Computed values

Fe-Co-Ni compound FeCoNi2 (space group Pmm2), +2.25% shear deformation between [001] and [100] by DFT-PBEsol -> magnetic moment 1.37 μB/atom
Mn-Ru-Ga compound MnRu5Ga4 (space group P4/mmm) by PBEsol+SOC -> magnetic moment 0.21 μB/atom
potassium sodium manganese chloride KNaMnCl6 (space group P312) by HISS -> magnetic moment 0.33 μB/atom
Cu2Sb-type AlMnGe (space group P4/nmm), biaxially strained by -2.25% in the (001) plane, cell otherwise fixed by HISS -> magnetic moment 1.05 μB/atom [experimental value: unstrained AlMnGe (Cu2Sb type, P4/nmm): saturation moment per atom = 0.567 μB]